{"compound": "amorphous HfO2 film surface with an areal OH density of 6.7/nm²", "system": "reaction SiMe3(NHSiMe3) → SiMe3* + NHSiMe3* (with one of the surface's OH pulled off it and onto the Si, so that the unit has no bond to the surface; SiMe3(NHSiMe3) = hexamethyldisilazane), 10 Pa gas pressure, 1.19 nm² cell", "method": "transition-state theory on optB88-vdW//r²SCAN+rVV10", "remark": "r2SCAN+rVV10 missed its lab check on sticking probabilities; one patch of a glass that a learned potential made; with estimated vibrations", "log10 of the rate constant from the adsorbed state in s⁻¹ at 250 °C": -1.2}
{"compound": "clean (100) surface of TiN", "system": "RuO4 adsorbed on a full inhibitor layer of butanal (bound by butanal → C4H7O* + ½ H2; 5.6 per nm²), less one molecule per cell,, 1.78 nm² supercell", "method": "rev-vdW-DF2//r²SCAN+rVV10", "remark": "not checked against measurements", "adsorption energy of the intact molecule, negative when bound [eV]": -2.04}